DFT results

According to hybrid DFT (HSE06), Na$_{4}$Fe$_{2}$O$_{5}$ (P2$_{1}$/c, no. 14) has a theoretical band-gap energy of 3.71 eV.